First-principles data

r2SCAN predicts that YCoCuSi2 [I-4m2] has a mean Bader basin volume (Y) of 14.5 Å³, a mean Bader basin volume (Co) of 14.1 Å³, a mean Bader basin volume (Cu) of 13.8 Å³ and a mean Bader basin volume (Si) of 16.9 Å³.